Calculated properties

[PBEsol + non-self-consistent spin-orbit coupling on rescaled r²SCAN geometries] platinum dialuminide (PtAl2) [#225] (remark: not checked against measurements): ballistic conductance per cross-sectional area of the bulk crystal for [100] transport at 300 K = 0.869 ×10¹⁵ S/m²